Task: estimate the PBEsol result for a single Co adatom on Ru(0001) with Ga in a quarter of its top layer (remark: the same calculation in r2SCAN+rVV10 missed its lab check on metal adatoms; the added element's arrangement is assumed).
Answer: adsorption energy from the free atom (negative if bound) -4.632 eV

Task: estimate the r2SCAN+rVV10 result for single Zr atom on freestanding 1T-TiS2 monolayer with one S vacancy in the top S layer (remark: not checked against measurements; the atom pulls one of the sheet's from its place; assumes that the spin changes freely; a lower state that displaces an atom of the sheet isn't counted).
Answer: barrier to pass through the sheet from its deepest site 1.30 eV

Task: estimate the r2SCAN+rVV10 result for one V atom on substrate-free graphene with a V6 hole (one C6 ring removed) and one F attached to each of its 6 rim atoms (adatom at its binding site) (remark: this method missed its lab check).
Answer: distance from the sheet's mid-plane 1.80 Å

Q: What does TASK give for an O vacancy with added OH near the interface of Si4O5N2 on Si(001) (0.3 Å into the amorphous Si4O5N2 from interface 1) (remark: one site in one model; one charge is only metastable; a lower structure may be missing; a nearby site is lower; a lower state of another sort isn't counted; its depth differs with its charge; the same calculation in HSE06 missed its lab check)?
A: The transition level above valence band of Si (+1/0) is -0.11 eV.

Task: estimate the r2SCAN+rVV10 result for one Na atom on free-standing monolayer 1H-MoS2 with one S vacancy in the upper face, at 6% biaxial tension (at the transition state for passing through).
Answer: deformation energy of the sheet 2.69 eV

Q: What does HSE06 give for Sb migration by the interstitial mechanism in HfSiO4 (I41/amd) (path: the lowest for long-range travel along one line, charge +3) (remark: a rival form or path lies close; not checked against measurements)?
A: The migration volume (positive if pressure raises the barrier) is -2.4 Å³, the slope of the migration barrier with tensile biaxial strain in the (001) plane is 17 meV/% and the slope of the migration barrier with tensile strain under uniaxial stress along [100] is 8 meV/%.

Q: What does r2SCAN+rVV10//rev-vdW-DF2 give for the surface step BH3* + F* → BH2* + HF* on an Rh(111) slab carrying 11.9 preadsorbed F atoms per nm² (slab cell with a surface area of 1.01 nm²) (remark: the same calculation in rev-vdW-DF2 missed its lab check on clean surfaces' barriers; only an estimate, as no saddle converged; the slab's lower magnetic state isn't used)?
A: The activation barrier from the separately adsorbed reactants is 0.59 eV.

Q: What does DD-r2SCAN give for Tc at the Zr position (Tc_{Zr}) in monoclinic ZrO2 (P2_1/c) (net magnetization 2 μB (q = -3), 1 μB (q = -4), metastable geometry for q = -4) (remark: one charge is never the lowest (negative U); the spin is unsure; the host also self-traps holes; such values missed their lab check)?
A: The vertical emission energy if radiative (hole capture at charge -4) is 4.41 eV.